Computed values

Q: What does optB88-vdW//rev-vdW-DF2 give for the reaction Ru(acac)2(CO)2* → Ru(acac)(CO)2* + acac* on Ru(0001) precovered with 5.7 NH per nm² (1.59 nm² cell, acac: acetylacetonate) (remark: the same calculation in rev-vdW-DF2 missed its lab check on clean surfaces' barriers; DFT didn't follow the whole path)?
A: The activation energy from the adsorbed reactant is 0.70 eV.

Task: estimate the optB88-vdW//rev-vdW-DF2 result for *CHCCHO → *CHCCO + *H over Cu(111) (remark: the same calculation in rev-vdW-DF2 missed its lab check).
Answer: activation energy from the adsorbed reactant 1.20 eV and transition-state energy relative to the gas-phase reactant -0.47 eV